Simulation summary

rev-vdW-DF2//r²SCAN+rVV10 gives Cu(acac)2 adsorbed on α-cristobalite SiO2(101) with 4.9 single silanols per nm² (molecular adsorption, coverage 0.61 nm⁻²) (remark: the same calculation in r2SCAN+rVV10 missed its lab check) an adsorption energy E_ads (negative = exothermic) of -1.45 eV.

DD-PBE0 + transition-state theory with r²SCAN prefactors gives H interstitial defect in a low-density amorphous InGaZnO₄ network (4.75 g cm⁻³) (simulation cell of 168 atoms, sample ID 8) (remark: a learned potential made the glass; the activation energy is too high, to judge by measurements) a base-10 logarithm of the defect diffusivity in cm²/s at 100 °C in the +1 charge state of -26.6, a base-10 logarithm of the defect diffusivity in cm²/s at 200 °C in the +1 charge state of -21.4, a base-10 logarithm of the defect diffusivity in cm²/s at 300 °C in the +1 charge state of -18.0 and a base-10 logarithm of the defect diffusivity in cm²/s at 400 °C in the +1 charge state of -15.6.